First-principles data

revPBE predicts that L21 MnCo$_2$Sb has a net magnetization of 1.50 μB/atom.
HSE06 predicts that indium yttrium aluminum nitride (InY$_3$Al$_2$N$_6$) (space group P3m1) has a calculated minimum direct energy gap of 2.202 eV.
PW91+SOC predicts that a two-dimensional (2D) nanosheet of molybdenum rhenium sulfide (MoReS$_4$) (+1.6% biaxial strain in its plane) has a density of states within about 0.2 eV of the Fermi energy of 0.591 states/eV per atom.
r2SCAN predicts that intermetallic Fe$_2$Co$_3$PtNi$_2$ (space group Pmmm) has a density of states within about 0.2 eV of the Fermi energy of 0.616 states/eV per atom, a spin polarization near the Fermi level of -54.30 % and a max. atomic spin moment m$_s$ of 3.140 μ_B.
MACE-MPA-0 (machine-learned potential) predicts that Br1 I1 K2 O6 (space group Cm) has a bulk modulus B$_0$ of 17 GPa.
LDA gives scandium gallium aluminum nitride (ScGa$_2$AlN$_4$) (space group Cm) a hole conductivity effective mass (directional harmonic mean) of 2.154 m0.
MACE-MPA-0 (machine-learned potential) gives intermetallic FeCoPdNi (space group Pmmm) a Voigt–Reuss–Hill shear modulus of 90.75 GPa, a Young's modulus E in the Hill approximation of 233.3 GPa, a Poisson's ratio (Hill) of 0.285, an aggregate compressional wave velocity V$_P$ of 5.706 km/s, an aggregate shear-wave velocity V$_S$ of 3.128 km/s and a Debye temperature derived from elastic moduli of 447.1 K.
rev-vdW-DF2 gives I1 In2 P1 (space group P$\bar{6}$m2) a hole conductivity effective mass (directional harmonic mean) of 5.069 m0.